The band of the O-H stretch of weakly hydrogen-bonded OH bonded to Si (the higher in wavenumber of 2 such; one mode per cell) at the reacting site before the step O-HfI3* + NH3 → O-HfI2(NH2)* + HI (earlier: HfI4 binds at O-H and loses I as HI) on α-cristobalite SiO2(101) surface with 4.9 single silanol groups per nm² (simulation cell of 1.6 nm²) was studied in rev-vdW-DF2 (remark: not checked against measurements), where its infrared intensity per cell for polarization perpendicular to the surface equals 1.7 km/mol. Within DFT-PBEsol, the band of the Si-O stretch of O bonded to Mo and Si (mixed with the antisymmetric Mo-O stretch of O bonded to Mo and Si; the lower in wavenumber of 2 such; one mode per cell) at the reacting site after the step O-H* + O-MoO2Cl* → (O)2MoO2* + HCl (earlier: MoO2Cl2 binds at O-H and loses Cl as HCl) on Si(100)-(2×1), with one OH and one H on each dimer, and every OH on the same side of the row (1.2 nm² cell) (remark: not checked against measurements; the product may have lower forms; rough, from few k-points) is found to have an in-plane infrared intensity I_x + I_y per cell of 830 km/mol.